Within HSE06+D3, Br1 C7 F4 N1 in Pna2_1 is found to have a maximum first-shell Br–neighbour separation r_max of 1.856 Å.
bromine in C2/m (at 6 GPa) was studied in r2SCAN+D3(BJ), where its maximum first-shell Br–neighbour separation r_max equals 2.340 Å and its ΔV/V_0 equals -24.27 %.
Within HSE06+D3, Br3 F1 in Cmc2_1 (at 6 GPa) is found to have a maximum first-shell Br–neighbour separation r_max of 2.621 Å and a ΔV/V_0 of -30.01 %.
Within HSE06+D3, C20H28Br2O4 in P2_1/c (at 2 GPa) is found to have a maximum first-shell Br–neighbour separation r_max of 1.868 Å and a ΔV/V_0 of -11.98 %.
Within HSE06+D3, C11H8BrN3O in P-1 (at 4 GPa) is found to have a maximum first-shell Br–neighbour separation r_max of 1.870 Å and a ΔV/V_0 of -17.60 %.